DFT results

Formula	Space group	Method	Colour CIELAB (L*)	Colour CIELAB (a*)	Colour CIELAB (b*)	Colour CIELAB (C*)
La3Ir7Ga2	R-3m	r²SCAN	83	0.00	5	5
Ti6CuSe2	P-62m	r²SCAN	79	1	4	4
SrCu11	I41/amd	r²SCAN	83	2	6	6
YPt2In5	Immm	r²SCAN	84	-3	2	3
AgIn3	R-3m	r²SCAN	93	-1	-1	1
ZrTiFe	Imma	r²SCAN	82	-2	6	6
Ca4Pd3Sb8	P-4m2	r²SCAN+rVV10	87	-2	15	15
CaIrSn	Pnma	r²SCAN	80	-3	14	14
RhPd2Al3	P4/mmm	r²SCAN	75	5	26	26
CaCuAgIn	F-43m	r²SCAN	90	-4	12	13
LiBa2Ag3Sb4	P-4m2	r²SCAN+rVV10	64	1	-8	8
LaMg6Ag4	P-6m2	r²SCAN	85	6	7	9
LaMg2P2	P-3m1	r²SCAN	56	-1	-11	11
Ni2NbIn	Fm-3m	r²SCAN	75	3	-4	5
CaMgSn5	Cmmm	r²SCAN	91	-1	0.00	2
Ca2Ag3InSn4	P-4m2	r²SCAN	78	-2	-3	3
MgCoNi	Imma	r²SCAN	84	0.00	5	5
ScNbNi4Al2	P4/mmm	r²SCAN	74	-3	1	3
Y2Au4Al3	Cmce	r²SCAN	82	1	11	11
PrHg	Pm-3m	r²SCAN	79	2	1	2
La4AgGa3	P4/mmm	r²SCAN	81	-1	1	2
GdNi2Ga3	P6/mmm	r²SCAN	73	5	1	5
Ti3SnN2	P63/mmc	r²SCAN	82	-2	9	9
Ni2SbTe	P-6m2	r²SCAN	81	-2	20	20